Computed values

r2SCAN meta-GGA predicts that Mn2Fe2InGa3 (space group Fmmm) (remark: not the ground state; doubtful) has a formation energy of 0.0 eV per atom.